First-principles data

[r²SCAN] P42/nmc-phase HfO2 with 3.12% Gd and 3.12% Sc cation substitution, compensated by vacancies on 1.56% of the O sites, relaxed lattice parameters and positions (zero stress), one Hf30GdScO63 SQS, no configurational averaging (remark: the same calculation in r2SCAN+rVV10 missed its lab check; the tetragonal cell is distorted, and is tetragonal only on average): E − E_Pca2_1 = 37.4 meV per formula unit
[ωB97M-V//ωB97X-D3(BJ)] the gas-phase dissociative ionization e⁻ + InH2(OiPr) → InH(OiPr)⁺ + H + 2 e⁻ (remark: not checked against measurements): thermochemical reaction threshold ΔE(0 K) = 9.66 eV
[B2GP-PLYP-D3(BJ)//ωB97X-D3(BJ)] gas-phase dissociation HfCp2F → HfCp2 + F (remark: not checked against measurements; a ground state's spin is unsure): BDE at 0 K = 6.85 eV
[PBEsol on r2SCAN+rVV10 geometries] antipolar Pbca ZrO2 (100) slab in vacuum (6 cation layers), NH3 adsorbed on both surfaces at 2 per 27 Å² each, indexed to lattice parameters 10.1, 5.3 and 5.1 Å (remark: not checked against measurements; sensitive to the arrangement of H): absolute vacuum-level difference between the two surfaces = 0.00 eV
[r²SCAN] polar orthorhombic HfO2 (Pca2_1), niobium-for-hafnium substitution (remark: the spin is unsure): number of singly occupied orbitals in the +1 charge state = 0.0, number of singly occupied orbitals in the 0 charge state = 1, number of singly occupied orbitals in the -1 charge state = 2, number of singly occupied orbitals in the -4 charge state = 1, number of singly occupied orbitals in the -5 charge state = 0.0, local magnetic moment on the Nb atom in charge state 0, within its PAW sphere = 0.77 μB
[GGA-PBEsol] H-covered Si(001)-2×1, band of the Si-B stretch of BH2 bonded to two Si (mixed with the wag of BH2 bonded to two Si; motion of the slab's own bonds; the higher in wavenumber of 2 such; one mode per cell) at the reacting site after the step BH3(g) + H* → BH2* + H2(g) (at a surface Si atom), 2.4 nm² cell (remark: the product may have lower forms): harmonic frequency ω = 650 1/cm
[rev-vdW-DF2] Si-terminated HfSi(210) (unit cell with b < c < a) with an adsorbed layer of SiCl, in-plane cell area 1.07 nm² (remark: lies above a mixture of thinner and denser layers in rev-vdW-DF2): electron work function at a surface coverage of 5.6 nm⁻² = 5.43 eV, mean Bader charge per adsorbate at 5.6 per nm² = -0.34 e
[B2GP-PLYP-D3(BJ)//ωB97X-D3(BJ)] gas-phase dissociative ionization e⁻ + FeCp2 → FeCp⁺ + Cp + 2 e⁻ (remark: not checked against measurements): thermochemical reaction threshold ΔE(0 K) = 11.42 eV
[GGA-PBEsol] bcc Li (remark: not checked against measurements): ballistic-limit conductance per cross-sectional area, current crossing the (001) plane = 0.796 ×10¹⁵ S/m², ballistic-limit conductance per cross-sectional area, current crossing the (110) plane = 0.789 ×10¹⁵ S/m², ballistic-limit conductance per cross-sectional area, current crossing the (111) plane = 0.816 ×10¹⁵ S/m², orientation-averaged ballistic conductance per unit area = 0.797 ×10¹⁵ S/m²
[DD-r2SCAN] InGaZnO4 (P2/m), zinc-site vacancy complexed with an oxygen-site vacancy, chemically ordered cations, lowest-energy relaxed structure in each charge state (remark: not checked against measurements): trap level E_t − E_v (1+/0) = 1.17 eV, rate of change with pressure of E_T − E_V for the (+1/0) level = -9 meV/GPa, pressure coefficient of the depth of the (+1/0) charge transition level below the conduction band edge = 32 meV/GPa
[HSE] SrHg2In2 (I4/mmm), r2SCAN structure: ballistic-limit conductance per cross-sectional area, current crossing the (001) plane = 0.417 ×10¹⁵ S/m², ballistic-limit conductance per cross-sectional area, current crossing the (100) plane = 0.544 ×10¹⁵ S/m², ballistic-limit conductance per cross-sectional area, current crossing the (110) plane = 0.532 ×10¹⁵ S/m², ballistic-limit conductance per cross-sectional area, current crossing the (101) plane = 0.549 ×10¹⁵ S/m², ballistic-limit conductance per cross-sectional area, current crossing the (111) plane = 0.533 ×10¹⁵ S/m²
[r²SCAN] Σ3 (111)[1-10] symmetric tilt grain boundary in diamond-cubic C: shortest distance between two carbon atoms = 1.54 Å
[PBEsol ΔSCF on r2SCAN+rVV10 geometries] surface-hydroxylated anatase TiO2(001) (4.7 OH_t/nm²), C atom (bonded to 3 H and C) of intact adsorbed EtSH, surface concentration Γ = 0.78 nm⁻² (remark: not checked against measurements; the real surface's full reconstruction is left out): E_b(C 1s) − E_b(1s of C bonded to 3 H and C in gaseous EtSH) = -0.62 eV
[r²SCAN] amorphous ternary oxide containing indium and gallium in a mole ratio of 1 to 1, In atom (bonded to 4 O and 1 H; to 5 O without the defect; 1.92 Å from the defect) at interstitial H (charge -1; as H on metal; nearest metals Ga at 1.5 Å, In at 1.9 Å, In at 3.1 Å, Ga at 3.2 Å and Ga at 3.2 Å) (remark: not checked against measurements; a learned potential made the glass; usually not the lowest form at this charge; without the cell's charged background, about 0.2 eV higher per unit of positive charge; with the core hole its sign may differ): initial-state In 1s core-level binding energy shift relative to the In average in the defect-free film = -0.25 eV, initial-state contribution to the In 1s binding energy shift, referenced to the same atom with no defect present = -0.48 eV
[r2SCAN+SOC + Boltzmann transport with a constant mean free path] tetragonal SnP, geometry optimized at the r²SCAN level (remark: the same calculation in r2SCAN missed its lab check; so anisotropic that a polycrystal's value can lie far from the mean): effective carrier density derived from the magnitude of the averaged Hall coefficient at 295 K = 2.14 ×10²² cm⁻³, Hall mobility at 295 K normalized to a 1 nm mean free path = 2.31 cm² V⁻¹ s⁻¹
[r²SCAN] Rh (Fm-3m), freestanding 0.94 nm thick membrane with (110) surface orientation, made, 7-layer slab (remark: magnetic here, unlike the bulk, perhaps spuriously): relaxed d_1,2 (top layer = 1) = 1.194 Å, relaxed d_2,3 (top layer = 1) = 1.430 Å, relaxed d_3,4 (top layer = 1) = 1.313 Å
[r2SCAN with HSE06 band edges] zinc blende AlP (F-43m), carbon in an interstitial position (remark: a lower state may be missing): ZPL position for electron capture by a center of charge +1 = 1.39 eV, relaxation energy for electron capture in charge state +1 = 0.31 eV, average vibrational quantum for electron capture by a centre of charge +1 = 66 meV, lower limit of the Huang-Rhys parameter for electron capture at q = +1 = 4.6, classical barrier for electron capture by multiphonon emission at a center of charge +1 = 0.95 eV, emission FWHM at 300 K for electron capture in charge state +1 = 0.36 eV
[PBEsol + Boltzmann transport with a constant mean free path] CaRh6As4 (P-6m2), geometry optimized at the r²SCAN level (remark: the same calculation in r2SCAN missed its lab check): effective carrier density derived from the magnitude of the averaged Hall coefficient at 295 K = 28.2 ×10²² cm⁻³, Hall mobility at 295 K normalized to a 1 nm mean free path = 0.116 cm² V⁻¹ s⁻¹
[r2SCAN on r2SCAN+rVV10 geometries] dried amorphous SiO2 surface with strained, exposed Si and a free OH density of 1.4 nm⁻², surface O atom (bonded to H and Si, and to Al of the adsorbate; 0.3 Å below the adsorbate-free surface's top heavy atom) beside intact adsorbed AlCl3, surface concentration Γ = 0.69 nm⁻² (remark: one small patch, and a learned potential made the glass; the surface is metastable, as it has a lower form; at best metastable, as a reacted form is lower): O Bader charge (ground state) = -1.53 e, Bader charge of O with the core hole (hole charge included) = -1.05 e
[harmonic transition-state theory on optB88-vdW//rev-vdW-DF2] the reaction ScCl3* + AlI2* → AlClI2* + ScCl2* on Al/Sc-terminated Al3Sc(111) (remark: the same calculation in rev-vdW-DF2 missed its lab check on barriers; the barrier may be too low, as DFT didn't follow the whole path): log10 of the forward rate coefficient in s⁻¹ per surface site at 200 °C, for unit coverages of the reactants = 5.9, log10 of the forward rate coefficient in s⁻¹ per surface site at 300 °C, for unit coverages of the reactants = 7.3, log10 of the forward rate coefficient in s⁻¹ per surface site at 400 °C, for unit coverages of the reactants = 8.2, 300 °C reverse rate constant per site at unit coverages, log10(k/s⁻¹) = 13.1
[ωB97M-V//ωB97X-D3(BJ)] gas-phase dissociation AlCl3(NHMe2)⁺ (in loosely held pieces) → AlCl3 + HNMe2⁺ (remark: not checked against measurements): 0 K dissociation energy = 0.41 eV
[ωB97M-V//PBE0-D3(BJ)] gas-phase reaction Ti(NHtBu)4 → Ti(NH2)(NHtBu)3 + Me2C=CH2 (remark: not checked against measurements): reaction enthalpy ΔH_r at T = 298 K = 67.5 kJ/mol, reaction free energy at 298 K and 1 bar = 6 kJ/mol, reaction free energy at 500 K and 1 bar = -39 kJ/mol, reaction free energy at 700 K and 1 bar = -85 kJ/mol
[LDA] antipolar orthorhombic (Pbca) Hf0.5Zr0.5O2 with Cd on 6.25% of the cation sites and compensating vacancies on 3.12% of the O sites, stress-free, one quasi-random Hf15Zr15Cd2O62 cell (remark: not checked against measurements): E − E_Pca2_1 = -18.3 meV per formula unit
[RPBE//rev-vdW-DF2] elementary step CH2CCH2* + * → CH2CCH* + H* on Ir(211): activation barrier relative to the adsorbed reactant = 0.85 eV, apparent activation energy relative to the gas-phase reactant = -1.24 eV